DFT results

formula, symmetry, method, calculated band gap [eV]
AgMn2PaO6, R3, DFT-HSE06, 1.6